First-principles data

optB88-vdW//rev-vdW-DF2 predicts that atomic nitrogen adsorbed on ruthenium (0001) with fluorine preadsorbed at 11.8 atoms/nm² (cell cross-section 1.02 nm^2) (remark: the same calculation in rev-vdW-DF2 missed its lab check on clean surfaces) has a formation energy (reference species: NH3(g), H2(g)) of 0.67 eV and an E_ads − E_ads(clean surface), positive if weaker of 1.05 eV. DD-RSH-CAM gives a platinum-for-aluminum substitution in sapphire (alumina) a Pt–O nearest-neighbour bond length for charge -3 of 1.94 angstrom and a displacement of Pt from the lattice site in charge state -3 of 0.97 angstrom. LC-ωPBE-D3(BJ)/SMD//B3LYP-D4 with no outer waters predicts that the aqueous equilibrium [Co(NO3)(H2O)5]⁺ + NO3⁻ ⇌ [Co(NO3)2(H2O)3] + 2 H2O (ligand, in any protonation state: nitrate) (remark: the same calculation in ωB97M-V/SMD missed its lab check; the method's mean absolute error on like measurements is 8.8 log units) has a log10 K_assoc at T = 25 °C of 0.6. r2SCAN ΔSCF on r2SCAN+rVV10 geometries predicts that a Ga atom (bonded to 3 O of the surface) of the adsorbed product of the step O-H* + (O)2GaEt* → (O)3Ga* + C2H6 (earlier: GaEt3 binds at O-H and loses Et as C2H6, then the grafted group loses Et as C2H6 to another O-H) on amorphous SiO2 with a surface OH density of 4.1 nm⁻² (surface coverage 0.69 nm⁻²) (remark: its lab check passed, but had no case like this; one small patch, and a learned potential made the glass; the surface is metastable, as it has a lower form; its calibration, in a metal, may not carry over; the product may have lower forms) has a Ga 2p3/2 BE (vs. E_vac of the adsorbate-free surface, one-point calibration to experiment) of 1125.26 eV. RPBE on rescaled r2SCAN geometries predicts that a free-standing 0.82 nm diameter [100] nanowire of RhAl [Pm-3m] (12 atoms per repeat, as Al6Rh6) (remark: not checked against measurements) has an energy per atom relative to the bulk crystal at 0 K of 0.802 eV atom⁻¹ and an effective surface energy γ_eff at 0 K (excess energy per nominal area) of 1.95 J m⁻². r2SCAN+rVV10 predicts that lone Sn atom on a substrate-free pristine 1H-MoS2 single layer (relaxed adsorption geometry) (remark: this method missed its lab check) has a distance from the sheet's mid-plane of 4.07 angstrom. r2SCAN+rVV10 gives a free-standing (101) film of 6 cation layers cut from tetragonal (P42/nmc) HfO2 (indexed on a 3.6 × 3.6 × 5.2 Å cell, bare, doped with 1 Be for Hf and 1 O vacancy per 45 Å² cell, dopants in the middle layers) (remark: not checked against measurements; the doped film is only metastable) an average effective coordination number of Be of 3.9, a ⟨d_bond⟩ of Be of 1.702 angstrom, an average Bader charge on the beryllium atoms of 1.75 e, a smallest separation between beryllium and a vacant oxygen site of 2.47 angstrom and an average change in bond vectors far from the dopants of 0.13 angstrom. r²SCAN predicts that an O atom (bonded to 2 Ga and 1 Zn; 2.72 Å from the defect) at interstitial H (charge -1; as H on metal; nearest metals Ga at 1.6 Å, Ga at 2.9 Å, Ga at 3.1 Å, In at 3.2 Å and In at 3.2 Å) in amorphous In-Ga-Zn oxide (In:Ga:Zn = 1:4:1) (remark: such values missed their lab check; a learned potential made the glass; usually not the lowest form at this charge; includes a lasting rearrangement of the glass) has a ¹⁷O NMR quadrupolar coupling parameter C_Q of 4.37 MHz and an asymmetry parameter η of the electric field gradient tensor of 0.73. scalar-relativistic CCSD(T) gives a free pair of neutral ruthenium and rhodium atoms (zero of energy at infinitely separated atoms, lowest electronic state obtained) (remark: not checked against measurements) an interaction energy at a separation of 1.5 Å of 11.37 eV and an interaction energy at a separation of 1.6 Å of 5.443 eV. rev-vdW-DF2 gives an adlayer of OH on the Al-terminated (110) surface of Al3Ta (cell cross-section 1.4 nm^2) an eΦ at an adsorbate coverage of 0.7 per nm² of 3.94 eV, an average net Bader charge on each adsorbate at 0.7 nm^-2 of -0.95 e, an eΦ at an adsorbate coverage of 2.2 per nm² of 3.81 eV, an average net Bader charge on each adsorbate at 2.2 nm^-2 of -0.95 e, an eΦ at an adsorbate coverage of 4.3 per nm² of 3.67 eV and an average net Bader charge on each adsorbate at 4.3 nm^-2 of -0.95 e. r2SCAN-D4//ωB97X-D3(BJ) predicts that the gas-phase dissociative electron attachment e⁻ + InH(OMe) → InH⁻ + OCH3 (remark: not checked against measurements) has a thermochemical threshold at 0 K of 1.42 eV. HSE predicts that a pair made of a missing indium atom and a tin-for-indium substitution in bixbyite indium oxide [Ia-3, no. 206] (charge -1, spin 1/2, on the In site with 6 O at a mean 2.18 Å and the In site with 6 O at a mean 2.19 Å, about C1 symmetry, nucleus: O with 4 In at 2.17 to 2.26 Å, 2.73 Å from the atom with the most spin) (remark: this charge is never the stable one) has a PAW-sphere p spin population of the atom of 0.044 electrons. LC-ωPBE-D3(BJ)/SMD//B3LYP-D4 predicts that the aqueous cleavage of the Si-O bond of Si(CH3)2F-OSiH3 (a cluster model of a low-k organosilicate) by HF (3 further explicit waters, etchant at 1 mol/L, associative path) (remark: this method missed its lab check) has a free energy of the pre-reaction complex with respect to the isolated reactants at 25 °C of 32.1 kJ mol⁻¹, a Gibbs energy change at 25 °C on going from the separated reactants to transition state 1 (Si-F formation accompanied by 2 H transfers) of 66.8 kJ mol⁻¹, a Gibbs free energy of the intermediate (adduct) relative to the separated reactants at 25 °C of 69.8 kJ mol⁻¹, a Gibbs free energy ΔG at 25 °C of the second transition state, in which the Si–O bond breaks and H is transferred, referenced to infinitely separated reactants of 71.7 kJ mol⁻¹ and a free energy of the product complex with respect to the isolated reactants at 25 °C of 24.7 kJ mol⁻¹. rev-vdW-DF2 predicts that the reaction NiCp2* → Ni(Cp)* + (Cp)* on Ni-terminated δ-Ni2Si(100) (axes b < a < c) (remark: this method missed its lab check; DFT didn't follow the whole path; the saddle is mainly another motion than the bond's breaking) has an activation energy from the adsorbed reactant of 0.64 eV and an apparent activation energy relative to the gas-phase reactant of -1.10 eV. HSE06 at r2SCAN's lattice gives N on Si's site next to interstitial O in diamond cubic Si [Fd-3m] (charge 0, C1 symmetry, local vibrational mode: the 3rd highest of 4) an ω_harm (64-site cell, 1 k-point) of 688 cm^-1. HSE06 ΔSCF on r2SCAN+rVV10 geometries predicts that a Ti atom (in C4H12N2Ti; bonded to 2 N, and to 3 O of the surface) of the adsorbed product of the step O-H* + O-Ti(NMe2)3* → (O)2Ti(NMe2)2* + HNMe2 (earlier: Ti(NMe2)4 binds at O-H and loses NMe2 as HNMe2) on hydroxylated (001) surface of anatase TiO2 with 4.7 terminal OH groups per nm² (surface coverage 0.78 nm⁻²) (remark: not checked against measurements; the real surface's full reconstruction is left out; the product may have lower forms; less sure for a transition metal in a compound) has a core-level Ti 2p3/2 binding-energy shift (relative to Ti bonded to 4 N in gaseous Ti(NMe2)4) of 1.86 eV. HISS predicts that self-trapped holes (a peroxide at charge +2) in amorphous Ga2O3 (on atoms within a few Å of an O site at the top of the valence band, originally bonded to Ga at 1.81 Å, Ga at 1.90 Å, Ga at 1.94 Å) (remark: a learned potential made the glass; not checked against measurements, and a related check on crystals missed; a single hole may be bound too weakly; one site in one model; includes a lasting rearrangement of the glass) has a transition level ε(2+/1+) measured down from the CBM of 3.13 eV, a transition level ε(1+/0) measured down from the CBM of 3.24 eV, a transition level ε(2+/1+) measured from the VBM of 1.60 eV and a transition level ε(1+/0) measured from the VBM of 1.49 eV. HSE06 ΔSCF gives a Si atom (bonded to 3 O at 1.60 to 1.62 Å and 1 Cl at 2.03 Å; bonded to the added Cl; 3.2 Å into the amorphous SiO2 from the interface) at a Si dangling bond (backed by three O) with added Cl (charge 0; 2.9 Å into the amorphous SiO2 from the interface) in a stack of SiO2/Si(001) (remark: atoms' shifts narrowly missed their lab check; one small model of the interface; the frozen core made Si's shifts 12% too large in test molecules) a Si 2p chemical shift relative to the same atom in the absence of the defect of 0.87 eV. r2SCAN-D4//ωB97X-D3(BJ) predicts that gaseous TiCl⁺ (triplet, cation of: titanium monochloride) (remark: the singlet is spin-contaminated, so the true gap is probably about twice this) has a singlet–triplet electronic energy gap (E_S − E_T) of 0.43 eV. HSE06 on r2SCAN geometries predicts that a Ga atom (bonded to 4 O; 3.72 Å from the defect) at interstitial H (charge -1; as H on metal; nearest metals In at 1.9 Å, In at 2.0 Å, Zn at 2.2 Å, Ga at 3.2 Å and Zn at 3.3 Å) in amorphous InGaZnO4 of low density (5.53 g/cm³) (remark: such values missed their lab check; a learned potential made the glass; usually not the lowest form at this charge) has a ⁷¹Ga C_Q of -21.6 MHz. ωB97X-D3(BJ) predicts that gaseous NbOCl2⁺ (singlet, cation of: dichlorooxoniobium) has a Nb Hirshfeld charge of 1.22 e, an O Hirshfeld charge of -0.23 e and a Hirshfeld atomic charge of each Cl of 0.01 e. TASK on r2SCAN+rVV10 geometries gives 2H-WSe2 (P63/mmc) with V on 3.12% of the W sites (5.0×10²⁰ cm⁻³) (bulk layered crystal, periodic array of neutral dopants, at the undoped r2SCAN+rVV10 lattice, no spin-orbit coupling) (remark: not checked against measurements) a mean energy of the V d level in the conduction band relative to the VBM of 1.87 eV, an E_bottom(V d level in CB) − E_V of 1.63 eV, an upper limit of the conduction-band V d level above the valence band maximum (VBM) of 2.03 eV, a fractional occupation of the V d level in the conduction band of 0.0 % and a proportion of the vanadium d level in the conduction band residing on vanadium of 31 %. rev-vdW-DF2//r2SCAN+rVV10 gives the reaction Hf(NMe2)4 → Hf(NMe2)3* + NMe2* (Hf(NMe2)4 = tetrakis(dimethylamido)hafnium) at a full inhibitor layer of N,N-dimethylaniline (bound by PhNMe2 → C8H10N* + ½ H2; 2.0 per nm²) on bare W(110) slab (simulation cell cross-section 1.48 nm²) (remark: not checked against measurements; from a constrained structure, not a true saddle) a saddle-point energy relative to the isolated reactants of 2.22 eV, an activation barrier relative to the adsorbed state of 2.99 eV and a ΔE_TS, inhibited minus uninhibited surface, each at its best site of 5.23 eV. GGA-PBEsol predicts that Hf0.5Zr0.5O2:La (12.5 cat%) in the monoclinic P21/c phase with compensating V_O on 3.12% of sites (fully relaxed, single Hf14Zr14La4O62 SQS) has an average low-frequency dielectric constant at constant strain of 20.5, a lowest principal low-frequency permittivity at constant strain, electronic plus ionic of 17.7, an intermediate principal low-frequency dielectric constant at constant strain, ionic plus electronic of 21.1 and a largest principal static relative permittivity ε^S of 22.8. r2SCAN-D4//ωB97X-D3(BJ) gives the gas-phase dissociation HfH(NMe2) → Hf(NMe2) + H (remark: not checked against measurements; the spin-orbit correction may lower a closed shell slightly too much) a bond dissociation energy at 0 K of 2.96 eV. r2SCAN on r2SCAN+rVV10 geometries gives a surface Al atom (bonded to 6 Ru and 4 Al, and to Cl of the adsorbate; level with the adsorbate-free surface's top heavy atom) beside reacted AlMeCl2 (split into CH3AlCl (on Ru) and Cl (on Al and Ru)) on bare RuAl(110) (coverage 1.00 per nm²) (remark: other products may be lower) an atoms-in-molecules (AIM) charge on Al in the ground state of 1.93 e and a Bader charge on Al in the core-hole state, including the charge of the hole of 0.51 e. HSE gives a regular As-As bond near the Al2O3/As-terminated In0.5Ga0.5As(001) interface (1.2 Å into the In0.5Ga0.5As from interface 2, the lower As-terminated (001) face of In0.5Ga0.5As against Al2O3, at a site bonded to 1 Al + 1 As + 1 Ga + 1 In, Fermi level at the VBM of In0.5Ga0.5As) (remark: one site in one model; a lower state of another sort isn't counted; not checked against measurements) a formation energy relative to the as-built neutral site at charge 0 of 0.00 eV. r²SCAN predicts that an O atom (bonded to 2 In, 1 Ga and 1 Zn; 3.86 Å from the defect) at an O vacancy (charge +2; the missing O was bonded to 1 In and 2 Ga; nearest metals Ga at 2.0 Å, In at 2.4 Å, Ga at 2.6 Å, Zn at 2.6 Å and In at 3.2 Å) in amorphous In-Ga-Zn oxide (In:Ga:Zn = 1:2:1) (remark: not checked against measurements; a learned potential made the glass; includes a lasting rearrangement of the glass; without the cell's charged background, about 0.2 eV higher per unit of positive charge; with the core hole its sign may differ) has an initial-state O 1s binding energy relative to the average for oxygen in the defect-free film of -0.15 eV and an initial-state ΔBE(O 1s) vs. the same atom without the defect of -0.14 eV. B2GP-PLYP-D3(BJ)//ωB97X-D3(BJ) gives the reaction AlCl(NH2)2(g) + e⁻ → Al(NH2)2(g) + Cl⁻(g) (remark: not checked against measurements) a thermochemical threshold at 0 K of 1.68 eV. ωB97M-V//ωB97X-D3(BJ) predicts that the gas-phase dissociation LaHEt2⁺ (rearranged) → LaHEt + C2H5⁺ (remark: not checked against measurements) has a fragmentation energy at 0 K of 3.83 eV. harmonic transition-state theory on RPBE//rev-vdW-DF2 predicts that the surface step CCHCHCHCCHCH2CO* + O* → CCHCHCHCCCH2CO* + OH* on the (211) face of rhodium has a log10 of the forward reaction rate per site in s⁻¹ at unit coverages and 200 °C of -0.8, a log10 of the forward reaction rate per site in s⁻¹ at unit coverages and 300 °C of 1.8, a log10 of the forward reaction rate per site in s⁻¹ at unit coverages and 400 °C of 3.6 and a log10 of the reverse reaction rate per site in s⁻¹ at unit coverages and 300 °C of -0.2. HSE06 on r2SCAN+rVV10 geometries gives layered hexagonal phase of GaN with a dysprosium cation fraction of 33.3%, constrained to stay flat (fully relaxed, single Ga32Dy16N48 SQS) (remark: not checked against measurements; 4f levels left out) an E_VBM − E_VBM(wurtzite), aligned at the anions of 0.75 eV and a lowest unoccupied level relative to that of the wurtzite phase, aligned at the anions of -0.10 eV.